## Ba3Ge2N2 in P21/m, r2SCAN structure, axes b < a < c
LAK + Boltzmann transport with a constant relaxation time results
remark: the same calculation in r2SCAN missed its lab check on Hall coefficients for a constant mean free path; without dispersion, so weakly bound layers or chains may lie too far apart; a component's sign depends on the scattering that is assumed; so anisotropic that a polycrystal's value can lie far from the mean; numerically unsure, as it hardly conducts in one direction
ordinary ⟨RH⟩ (295 K, B → 0, orientation average): -11.2 ×10⁻¹⁰ m³/C

## clean beta-phase Si3N4(0001) substrate after BCl3 adsorption, undissociated, 0.67 molecules/nm²
RPBE-D3//r²SCAN+rVV10 results
remark: not checked against measurements; the surface is metastable, as it has a lower form; at best metastable, as a reacted form is lower in r2SCAN+rVV10
E_slab+ads − E_slab − E_ads,free: -1.42 eV